1. Ca2ZnSb2 [Cmc2_1]: r²SCAN and r²SCAN+rVV10 εs 18.5
2. jeremejevite (Al6(BO3)5F3): r²SCAN εs 6.3